DFT results

DFT (PBEsol) gives the (001) surface of PdNi5Al6 in C2/m (6.1 Å film) a density of states within about 0.2 eV of the Fermi level of 0.567 states/eV per atom. DFT (PBE) predicts that a (11-20) film of GaAlP2 (about 8 Å thick ({110} on the underlying cubic axes), with As for the outermost P) has an electron affinity of 4.15 eV. DFT (PBE) gives TiVNb2O8 in Immm a formation energy of -2.63 eV per atom. PBE+D3(BJ) gives a sheet of Sn3SSe5 in R3 (1 layer) (remark: doubtful) an ionization energy of 6.01 eV.